First-principles data

According to optB88-vdW//rev-vdW-DF2, Ru(acac)3* ⟶ Ru(CH3C(O)CHC(CH2)O)(acac)2* + H* over Ru(0001) at a precoverage of 15.7 Si nm⁻² (1.59 nm² cell, acac: acetylacetonate) (remark: the same calculation in rev-vdW-DF2 missed its lab check on clean surfaces' barriers; the search may have missed a lower arrangement of the layer; it binds differently on the clean surface; the clean surface's cell may differ in width) has a TS energy shift, covered minus clean surface, gas-referenced of 2.25 eV. According to rev-vdW-DF2, the reaction (CH3)2NNH2* → N(CH3)2* + NH2* on Ir(111) precovered with 2.5 Me-amd per nm² (1.61 nm² cell, Me-amd: N,N'-dimethylacetamidinate) (remark: this method missed its lab check on clean surfaces' barriers; the clean surface's cell may differ in width) has a TS energy shift, covered minus clean surface, gas-referenced of 0.82 eV. According to rev-vdW-DF2, CH3CH2I(a) → CH2CH2I(a) + H(a) on the Mo(110) surface with a preadsorbed bromine density of 5.3 atoms/nm² (surface cell area 1.12 nm²) (remark: this method missed its lab check on clean surfaces' barriers; the layer rearranges into a higher form than its reference, and a lower one may exist; the clean surface's value is doubtful; the saddle is mainly another motion than the bond's breaking; further bonds break past the saddle) has a TS energy shift, covered minus clean surface, gas-referenced of 0.78 eV. According to optB88-vdW//rev-vdW-DF2, the reaction Rh(EtCp)(cod)* → Rh(cyclo[C(CHCH3)CHCHCHCH])(cod)* + H* on Rh(111) precovered with 7.6 O per nm² (1.57 nm² cell, cod: 1,5-cyclooctadiene) (remark: the same calculation in rev-vdW-DF2 missed its lab check on clean surfaces' barriers; the layer has a lower arrangement that the search missed; the layer rearranges into a higher form than its reference, and a lower one may exist; the search may have missed a lower arrangement of the layer; it binds differently on the clean surface) has a TS energy shift, covered minus clean surface, gas-referenced of 0.61 eV. At the r²SCAN+rVV10//rev-vdW-DF2 level, the surface reaction SiH4_ad → SiH3_ad + H_ad on Si-terminated NiSi2(111) in the presence of 15.6 coadsorbed Ni per nm² (surface cell area 1.15 nm²) (remark: the same calculation in rev-vdW-DF2 missed its lab check on clean surfaces' barriers; it binds differently on the clean surface) shows a TS energy shift, covered minus clean surface, gas-referenced of -2.38 eV. At the rev-vdW-DF2 level, the reaction Co(acac)3* → Co(CH3C(O)CHC(CH2)O)(acac)2* + H* on Si-terminated CoSi2(111) precovered with 2.0 acac per nm² (1.49 nm² cell, acac: acetylacetonate) (remark: this method missed its lab check on clean surfaces' barriers; it binds differently on the clean surface) shows a TS energy shift, covered minus clean surface, gas-referenced of 0.37 eV.